DFT results

crystal; space group; system; functional; remark; distance between the Nb-N neighbours that the load stretches most (at 31.5% shear strain) [Å]; distance between the Nb-N neighbours that the load stretches most (at 35% shear strain) [Å]; distance between the Nb-N neighbours that the load stretches most (at 38.5% shear strain) [Å]; distance between the Nb-N neighbours that the load stretches most (at 42% shear strain) [Å]; distance between the Nb-N neighbours that the load stretches most (at 45.5% shear strain) [Å]; distance between the Nb-N neighbours that the load stretches most (at 47.2% shear strain) [Å]
N1 Nb1; Fm-3m; under (110)[001] shear, all other stress components relaxed; DFT-r2SCAN; in r2SCAN the structure is unstable, or nearly so, even before it's strained; 2.235; 2.246; 2.261; 2.279; 2.301; 2.315